Simulation summary

tetragonal Ba2HfTi4O7N2 [I4/mmm] | DFT-r2SCAN | modulus of rigidity 102 GPa | Young's modulus 257 GPa
rhombohedral AgNpO4 [R-3m] | DFT-r2SCAN | modulus of rigidity 19 GPa | Young's modulus 53 GPa
monoclinic BaSr2Si3N6 [P21/c] | r²SCAN+rVV10 | modulus of rigidity 37 GPa | Young's modulus 101 GPa
monoclinic Sc4Ta2C5 [C2/m] | DFT-r2SCAN | modulus of rigidity 129 GPa | Young's modulus 307 GPa
trigonal Ba5Sb4Te3 [P-3m1] | r²SCAN+rVV10 | modulus of rigidity 14 GPa | Young's modulus 36 GPa
orthorhombic BaZr2As [Cmcm] | DFT-r2SCAN | modulus of rigidity 13 GPa | Young's modulus 33 GPa
monoclinic KSbO2 [C2/c] | r²SCAN+rVV10 | modulus of rigidity 21 GPa | Young's modulus 52 GPa
orthorhombic Cs3VO3(O2) [P212121] | DFT-r2SCAN | modulus of rigidity 8 GPa | Young's modulus 23 GPa
TiW2Ga2B4 [Immm] | DFT-r2SCAN | modulus of rigidity 175 GPa | Young's modulus 427 GPa
alpha-PbO2-type GeO2 [Pbcn] | DFT-PBEsol | modulus of rigidity 133 GPa | Young's modulus 337 GPa [measured: GeO2 (amorphous): Young's modulus = 43 GPa; GeO2 (amorphous, vitreous): shear modulus = 18.1 GPa (298 K)]
tetragonal CuAlSiTe4 [I-4] | r²SCAN+rVV10 | modulus of rigidity 24 GPa | Young's modulus 60 GPa
trigonal K6Mo2O9 [P-3m1] | DFT-r2SCAN | modulus of rigidity 11 GPa | Young's modulus 29 GPa
cubic FeIr [Pm-3m] | DFT-r2SCAN | modulus of rigidity 97 GPa | Young's modulus 259 GPa
La2N2S [C2/c] | DFT-r2SCAN | modulus of rigidity 55 GPa | Young's modulus 137 GPa
monoclinic Sr3W2O9 [C2/c] | DFT-r2SCAN | modulus of rigidity 63 GPa | Young's modulus 158 GPa
orthorhombic CoRhGe2 [Pmc21] | DFT-r2SCAN | modulus of rigidity 87 GPa | Young's modulus 222 GPa
Sc4V6C9 [P2/m] | DFT-r2SCAN | modulus of rigidity 155 GPa | Young's modulus 378 GPa
monoclinic Cu16SiB16S31 [P2] | DFT-r2SCAN | modulus of rigidity 65 GPa | Young's modulus 165 GPa
orthorhombic Be2InAsTe2 [Cmc21] | r²SCAN+rVV10 | modulus of rigidity 36 GPa | Young's modulus 90 GPa
orthorhombic MgZn2O3 [Cmc21] | DFT-r2SCAN | modulus of rigidity 45 GPa | Young's modulus 121 GPa
HgIn4Te3 [P2/c] | r²SCAN+rVV10 | modulus of rigidity 12 GPa | Young's modulus 34 GPa
monoclinic manganese(II) metavanadate | r²SCAN+U | modulus of rigidity 46 GPa | Young's modulus 116 GPa
tetragonal NaCuCdSiSe4 [I-4] | r²SCAN+rVV10 | modulus of rigidity 14 GPa | Young's modulus 38 GPa
orthorhombic ZnBeSe2 [Pmn21] | r²SCAN+rVV10 | modulus of rigidity 38 GPa | Young's modulus 98 GPa